Calculated properties

When the neutral point defect V(Ni) in Ni2H in P-3m1 (27-atom simulation cell, Ni-rich chemical potentials) is calculated with r²SCAN, the formation energy is 0.8 eV.
When the (101) surface of V5Cr4Ni in P4/mmm (11.3 Å film) is calculated with HISS, the theoretical band gap is 0.0 eV.
When ZnVO3(010) in Cmcm (5.1 Å thick) is calculated with HSE06, the ionization potential is 7.0 eV.
We ran TASK on LaYNiCu in Amm2 and found that its density of states within about 0.2 eV of the Fermi level is 0.739 states/eV per atom.
We ran r²SCAN+D3(BJ) on the neutral point defect V(Te) (site 4 of 5) in Cd6SeTe5 in P1 (supercell size: 24 atoms, reference: pure elements) and found that its formation energy is 2.8 eV.
When a thin film exposing the (100) face of CoPt2Ni4 (thickness t ≈ 8 Å (ordered-cell indices), Pd substitution at the outermost Pt sites) is calculated with PBEsol, the mean distance to the nearest neighbour is 2.456 Å, the height between the outermost atoms is 7.707 Å and the distance from a replaced site to the nearest atom of the rest of the film is 2.466 Å.
We ran HSE12s on Ti2AgAl3(11-20) in P3m1 (8.7 Å thick) and found that its density of states within about 0.2 eV of the Fermi level is 0.460 states/eV per atom.
We ran HSE06 on the point defect Br(I) in a sheet of ZrS2I2 (1 in every 12 substituted) and found that its substitution energy is -0.5 eV.
When HfVO4(001) in P21/c (14.6 Å thick) is calculated with HSE06, the theoretical band gap is 1.1 eV.
We ran PET-OMAD-S (machine-learned potential) on the (11-20) surface of La2Pd2SiAs in P-6m2 (10.7 Å film) and found that its surface energy is 1.2 J/m².
When the point defect Bi(Sb) (site 1 of 2) in MnCoSb in Fm-3m (1 in every 8 substituted) is calculated with r²SCAN, the lattice constant a is 11.72 Å, the mean distance from the doped site to its 10 nearest neighbours is 2.830 Å and the change in volume per atom is 1.122 %.
When the neutral point defect V(Cu) (site 4 of 5) in SrZrCu10 in Pmmm (24-atom simulation cell) is calculated with r²SCAN+rVV10, the density of states within about 0.4 eV of the Fermi level is 0.530 states/eV per atom.
When the (11-20) surface of Ca4N2ClI in R-3m (9.2 Å film) is calculated with r²SCAN, the electron affinity is 1.8 eV.
We ran HSE06 on the neutral point defect V(Cu) in a sheet of CuAlTe2 (36-atom simulation cell) (remark: doubtful) and found that its net spin moment of the cell is 1 μB.
We ran WC on Ag substituting for Ru in RuRhNi2Al4 in P4/mmm (1 in 4) and found that its density of states within about 0.4 eV of the Fermi level is 0.453 states/eV per atom.
When Cu2GeS2Te(100) in Imm2 (7.8 Å thick) is calculated with r²SCAN, the ionization potential is 5.1 eV.